{"compound": "CoTi", "space_group": "Pm-3m", "system": "at 8 gigapascals", "method": "DFT (PBEsol)", "remark": "doubtful", "mean density of states in a window of roughly ±0.2 eV centred on EF [states/eV per atom]": 1.139, "degree of spin polarisation around EF [%]": 5.26, "largest local spin magnetic moment μ_spin [μ_B]": 0.601, "ħω_p (directional average) [eV]": 5.718, "bulk resistivity × MFP, directional mean [10⁻¹⁶ Ω m²]": 5.897}
{"compound": "VPtSi", "space_group": "F-43m", "method": "r2SCAN meta-GGA", "mean density of states in a window of roughly ±0.2 eV centred on EF [states/eV per atom]": 0.629, "degree of spin polarisation around EF [%]": 100, "largest local spin magnetic moment μ_spin [μ_B]": 1.114}
{"compound": "AgCuSnSe3", "space_group": "Cm", "system": "-0.75% uniaxial strain along [100]", "method": "PBE+D3", "mean density of states in a window of roughly ±0.2 eV centred on EF [states/eV per atom]": 0.106, "energy relative to the unstrained structure [meV/atom]": 0.178, "σ (uniaxial, tension positive) [GPa]": -0.424}
{"compound": "MoN2Ti", "space_group": "P-6m2", "method": "DFT (PBEsol)", "mean density of states in a window of roughly ±0.2 eV centred on EF [states/eV per atom]": 0.578, "average band velocity magnitude at EF [10⁵ m/s]": 2.676}
{"compound": "Li2Pt", "space_group": "P63/mmc", "method": "r2SCAN meta-GGA", "mean density of states in a window of roughly ±0.2 eV centred on EF [states/eV per atom]": 0.123}
{"compound": "NiIrCl6", "space_group": "C2", "system": "-1.5% uniaxial strain along [100]", "method": "PBE+D3(BJ)", "mean density of states in a window of roughly ±0.2 eV centred on EF [states/eV per atom]": 0.637, "degree of spin polarisation around EF [%]": 83.01, "largest local spin magnetic moment μ_spin [μ_B]": 1.145, "energy relative to the unstrained structure [meV/atom]": 1.142, "σ (uniaxial, tension positive) [GPa]": -0.960}
{"compound": "Mn2Si2Th", "space_group": "I4/mmm", "measured": "ordered moment 1.75 μB (tetragonal, for Mn)", "method": "DFT (PBEsol)", "remark": "not the ground state", "mean density of states in a window of roughly ±0.2 eV centred on EF [states/eV per atom]": 0.643, "degree of spin polarisation around EF [%]": -15.58, "largest local spin magnetic moment μ_spin [μ_B]": 1.682}
{"compound": "1T-RhTe2", "space_group": "P-3m1", "method": "r2SCAN+rVV10", "mean density of states in a window of roughly ±0.2 eV centred on EF [states/eV per atom]": 0.537, "average band velocity magnitude at EF [10⁵ m/s]": 6.170}
{"compound": "W3Al5", "space_group": "P4/mmm", "method": "revTPSS", "mean density of states in a window of roughly ±0.2 eV centred on EF [states/eV per atom]": 0.570}
{"compound": "Si2Ti", "space_group": "Immm", "method": "DFT-LDA", "mean density of states in a window of roughly ±0.2 eV centred on EF [states/eV per atom]": 0.468, "average band velocity magnitude at EF [10⁵ m/s]": 5.819}
{"compound": "rock-salt SnAs", "space_group": "Fm-3m", "system": "at 2 GPa", "method": "DFT (PBEsol)", "mean density of states in a window of roughly ±0.2 eV centred on EF [states/eV per atom]": 0.302, "average band velocity magnitude at EF [10⁵ m/s]": 15.40, "ħω_p (directional average) [eV]": 9.063, "bulk resistivity × MFP, directional mean [10⁻¹⁶ Ω m²]": 9.104}
{"compound": "IrRu3", "space_group": "Pmm2", "system": "(010) plane strained biaxially by -0.75%", "method": "LAK", "mean density of states in a window of roughly ±0.2 eV centred on EF [states/eV per atom]": 0.777, "average band velocity magnitude at EF [10⁵ m/s]": 6.096}